Calculated properties

Within LDA, Sr$_{2}$CoH$_{6}$(111) surface (Fm$\bar{3}$m, No. 225) (17.2 Å film) is found to have a DOS near E$_{F}$ (about ±0.2 eV) of 0.193 states/eV per atom.